Calculated properties

Task: estimate the DFT-r2SCAN result for benitoite (BaTiSi3O9).
Answer: powder d 0.69 pm/V, largest d with pump and harmonic polarised alike 1.00 pm/V and Miller ratio 0.071 pm/V

Task: estimate the DFT-r2SCAN result for monoclinic tantalum pentoxide (Ta2O5) (C2).
Answer: powder d 4.95 pm/V, largest d with pump and harmonic polarised alike 7.70 pm/V and Miller ratio 0.055 pm/V